crystal  symmetry  case  theory  volume [A^3/atom]
GeSi2O6  C222, orthorhombic  +0.5% [100] uniaxial strain  rigid-ion Morse (force field)  14.9
Ba2HfZrO6  P4/mmm  -  PBEsol  14.4
Pt2Pd2GeSi  Cm, monoclinic  -2.4% [010] uniaxial strain  PBEsol  15.7
LaYAl2S6  R32, rhombohedral  +1.2% equibiaxial strain in (0001)  PBEsol  19.7